cyclo[C(CH3)CH2CHCHCHCH] adsorbed on Mo(110) by rev-vdW-DF2 -> d_min(C–Mo), adsorbate C to surface Mo 2.22 Å, d_min(H–Mo), adsorbate H to surface Mo 1.98 Å, r_max(C–C), adsorbate-internal bonds 1.52 Å, intra-adsorbate C–H bond length 1.18 Å